r2SCAN gives LaCuSb (P-6m2) an interband contribution to ε2 at 3 eV of 14 and an interband contribution to ε2 at 5 eV of 9.6.